First-principles data

SiO2(101) surface (α-cristobalite) bearing 4.9 OH/nm² as single silanols, reaction O-GaMe2* + NH3 → O-GaMe(NH2)* + CH4 (co-reactant's ligand exchange; following O-H* + GaMe3 → O-GaMe2* + CH4; the grafted Ga is bonded to one O and one OH of the surface), periodic surface cell, 1.63 nm² by r2SCAN+rVV10 → Bader charge of the reacting O atom at the transition state -1.54 e, Bader charge of the reacting Ga atom at the transition state 1.64 e, Bader charge of the reacting C atom at the transition state -0.45 e, Bader charge of the reacting N atom at the transition state -1.22 e
amorphous HfO2 with 6.7×10¹⁴ OH/cm², reaction O-[C5H13O2Si]* + HfCp2Me2 → O-Hf(C5H5)2Me* + [C5H13O2Si]Me* (HfCp2Me2 = bis(cyclopentadienyl)dimethylhafnium) at a full inhibitor layer of trimethoxy(propyl)silane (bound by Si(nPr)(OMe)3 + H* → SiC5H13O2* + CH4O; 2.5 per nm²), less one molecule per cell,, simulation cell cross-section 1.19 nm² by r2SCAN+rVV10 (remark: an unconfirmed saddle; one patch of a glass that a learned potential made) → Bader charge of the reacting O atom at the transition state -1.49 e, Bader charge of the reacting Si atom at the transition state 3.14 e, Bader charge of the reacting Hf atom at the transition state 2.26 e, Bader charge of the reacting C atom at the transition state -0.55 e
amorphous Al2O3 with 7.2×10¹⁴ OH/cm², reaction O-H* + Mo(MeCp)(CO)2(NO) → O-Mo(CO)2(NO)* + MeCpH (Mo(MeCp)(CO)2(NO) = dicarbonyl(methylcyclopentadienyl)(nitrosyl)molybdenum) at a full inhibitor layer of bis(dimethylamino)dimethylsilane (bound by SiMe2(NMe2)2 + H* → SiC4H12N* + C2H7N; 1.8 per nm²), less one molecule per cell,, simulation cell cross-section 1.11 nm² by r2SCAN+rVV10 (remark: one patch of a glass that a learned potential made; the slab has a lower form) → Bader charge of the reacting O atom at the transition state -1.38 e, Bader charge of the reacting H atom at the transition state 0.33 e, Bader charge of the reacting Mo atom at the transition state 1.77 e, Bader charge of the reacting C atom at the transition state -0.15 e